1. BaHf5Sn3 (#71), spin polarization neglected: r2SCAN meta-GGA mean atomic volume 25.1 Å3/atom
2. Ti2FeNiPbSb (#160): DFT (PBEsol) mean atomic volume 17.3 Å3/atom